Dy2O3 (Ia-3); SCAN; formation energy -3.9 eV/atom [lab value: formation enthalpy = -1863 kJ/mol (C-type, 298.15 K)]